Calculations on Y$_{3}$ScSi$_{6}$Ge$_{6}$ (space group Cm) with DFT (PBEsol) yield an electronic density of states near the Fermi level (within about 0.4 eV) of 0.352 states/eV per atom, a maximum phonon frequency at Γ (simulation cell) of 425.4 1/cm and an Y$_{2}$Si$_{3}$Ge$_{3}$–Sc$_{2}$Si$_{3}$Ge$_{3}$ mixing energy (C2/m endmembers as reference) of 5.510 meV atom⁻¹.
With hybrid DFT (HSE06), we obtain for a (11-20) slab of AgCrTe$_{2}$ (space group R-3m) (7.9 Å slab) a calculated E$_{g}$ of 0.4 eV.
With PET-OMat-S (machine-learned potential), we obtain for ZrNb$_{3}$C$_{2}$N$_{2}$ (space group P4/mmm) a stiffness matrix element C44 of 111.5 GPa, a Poisson's ratio (Hill) of 0.270, a polycrystalline longitudinal sound velocity of 7.829 km/s, a polycrystalline shear wave velocity of 4.393 km/s and a θ$_{D}$ from the mean sound velocity of 643.7 K.
With hybrid DFT (HSE06), we obtain for a neutral missing W atom in W$_{2}$Ir$_{9}$Ni (space group P4/mmm) (supercell of 48 atoms) an electronic density of states near the Fermi level (within about 0.4 eV) of 0.548 states/eV per atom.
Calculations on Be$_{6}$Mn$_{8}$Si$_{6}$O$_{24}$SeS (space group P23) with TASK (remark: not the ground state) yield an electron effective mass m* of 0.45 m_0.
With DFT (PBEsol), we obtain for a (110) slab of Sc$_{2}$HfPd$_{3}$Ge$_{3}$ (space group Amm2) (3.7 Å slab) a calculated E$_{g}$ of 0.0 eV.
With hybrid DFT (HSE06), we obtain for Cd$_{2}$Al$_{8}$Sb$_{2}$AsP$_{5}$Se$_{2}$ (space group Pm) a calculated E$_{g}$ of 1.3 eV.
Calculations on a H atom occupying an O lattice site (site 3 of 3) in tantala (space group Cmmm) (doped with 10% hydrogen) with DFT (r2SCAN) yield a calculated width of the largest electronic gap close to E$_{F}$ of 2.916 eV and a calculated HOMO-LUMO gap of 0.000 eV. As measured, undoped Ta2O5 (phase not stated) has a band gap of 3.9 eV.
With hybrid DFT (HSE06), we obtain for Sr$_{2}$ZnAl$_{3}$ (space group Cm) a calculated E$_{g}$ of 0.0 eV.
Calculations on Ba$_{4}$SrAu (space group P2$_{1}$/m) with DFT (r2SCAN) yield a V/N of 54 A^3/atom.
Calculations on a (100) slab of Rb$_{2}$CaCl$_{2}$I$_{2}$ (space group I4/mmm) (13.3 Å slab) with DFT (PBEsol) yield a specific surface energy of 0.2 J m-2.
Calculations on La$_{2}$AgIn$_{3}$ (space group P3m1) with DFT (PBEsol) yield a stiffness matrix element C33 of 75.96 GPa, a stiffness matrix element C44 of 47.61 GPa, a Poisson's ratio (Hill) of 0.253, a polycrystalline longitudinal sound velocity of 3.797 km/s, a polycrystalline shear wave velocity of 2.183 km/s and a θ$_{D}$ from the mean sound velocity of 241.7 K.
With DFT (PBEsol), we obtain for Zr$_{3}$Ti$_{5}$N$_{8}$ (space group R-3m) an electronic density of states near the Fermi level (within about 0.4 eV) of 0.383 states/eV per atom, a polycrystalline shear modulus in the Voigt-Reuss-Hill approximation of 177.0 GPa, an E$_{VRH}$ of 439.0 GPa, a stiffness matrix element C11 of 495.7 GPa, a stiffness matrix element C12 of 142.9 GPa and a stiffness matrix element C13 of 195.2 GPa.
With hybrid DFT (HSE06), we obtain for a Sn atom occupying an Al lattice site in ZrRhAl$_{2}$ (space group P4/mmm) (1/16 substitution) an electronic density of states near the Fermi level (within about 0.4 eV) of 0.432 states/eV per atom.
With hybrid DFT (HSE06), we obtain for YIrSi3 (space group I4mm) an electronic density of states near the Fermi level (within about 0.2 eV) of 0.218 states/eV per atom.
With DFT (PBEsol), we obtain for an As atom occupying a Te lattice site in Pd$_{2}$MnTe$_{4}$ (space group I4$_{1}$/amd) (1/16 substitution) a substitution energy E$_{sub}$ of 0.4 eV.